Computed values

r2SCAN meta-GGA gives a self-trapped hole in MgZnSeS (#156) (remark: no self-trapped carrier was found) a self-trapping energy E_ST of 0.00 eV.

r2SCAN meta-GGA predicts that a dilute Mn solute in CsCl-type RhAl (remark: it replaces Al; with a chemical potential of -2.33 eV for the replaced atom) has a solution energy relative to the elemental solute of -1.37 eV.

r2SCAN meta-GGA gives the (0001) surface of FePt3O8 (P63mc) (ending in 3 O over O and, on the other side, ending in Fe over 4 O) a mean surface excess energy per unit area of 0.41 J/m^2 and a tensile surface stress averaged over both faces and all in-plane directions of -0.6 N/m.

r2SCAN meta-GGA predicts that the (010) surface of Ca2CuF8 (C2/m) (ending in 2 F over Ca2CuF4) has an azimuthally averaged tensile surface stress of 0.6 N/m.